Within DFT (r2SCAN), a neutral missing N atom (Va$_\text{N}$) (site 2 of 4) in Nb$_3$V$_2$CN$_4$ (P3m1, no. 156) (40-site supercell, all Δμ = 0 relative to the elemental phases) is found to have a defect formation energy of 4.0 eV.